compound & space group & case & method & remark & result \\
\hline
MoS$_{2}$ & - & nanosheet & PBE+D3(BJ) & - & E$_{vac}$ − E$_{VBM}$ 5.9 eV \\
InGaS$_{2}$ & - & nanosheet, bilayer, parallel stacking, S over Ga & r2SCAN+D3(BJ) & doubtful & conduction band minimum below the vacuum level 4.2 eV \\
HfCo$_{2}$Ge & P4/mmm, No. 123 & - & DFT-LDA & - & volume 13 Å^3/atom \\
FeCoPdPtB4 & Pm & SL with (m, n) = (1, 1) & vdW-DF-cx & - & density of states N(E) averaged over approximately E$_{F}$ ± 0.4 eV 0.310 states/eV per atom \\
ScBiSe$_{2}$Te & - & nanosheet, bilayer, parallel stacking, Te over Se & PBE+D3(BJ) & doubtful & E$_{vac}$ − E$_{VBM}$ 4.0 eV \\
Ni7Sn2Si2 & P3m1 & 4 + 4 superlattice & DFT (PBE) & - & volume 13 Å^3/atom \\
PbSe & - & sheet, two layers, parallel, Pb over a hollow & rev-vdW-DF2 & doubtful: the gap is so narrow that the bands may be crossed or inverted & calculated band gap 0.1 eV \\
InSbSe$_{2}$Te & - & nanosheet, 0°-stacked bilayer with Te directly above non-interfacial Se & r2SCAN meta-GGA & doubtful & conduction band minimum below the vacuum level 5.8 eV \\
Al$_{2}$VSbO$_{8}$ & P3m1, No. 156 & superlattice, 2/2 stacking & DFT (PBE) & - & formation enthalpy -2.3 eV per atom \\
Na$_{6}$BiP & P-3m1, No. 164 & superlattice, 2/2 stacking & PET-OMat-S (machine-learned potential) & - & volume 28 Å^3/atom \\
RuNiGeSi & Pm, No. 6 & - & DFT-LDA & - & volume 13 Å^3/atom \\
SrSe$_{2}$ & I4/mmm, No. 139 & - & DFT (PBEsol) & - & formation enthalpy -1.2 eV per atom \\
Ba$_{2}$ZrPbO$_{6}$ & P4/mmm, No. 123 & superlattice, 1/1 stacking & HSE06@PBE & - & calculated band gap 1.5 eV \\
WSeTe & - & nanosheet, bilayer, parallel stacking, Te over Se & r2SCAN meta-GGA & doubtful & E$_{vac}$ − E$_{VBM}$ 5.5 eV \\
CrMoNi$_{6}$ & P2$_{1}$/m, No. 11 & superlattice, 2/2 stacking & AM05 & not the ground state; doubtful & volume 11 Å^3/atom \\
Cs2CdPbCl6 & Fm-3m & - & DFT (PBEsol) & - & volume 32 Å^3/atom \\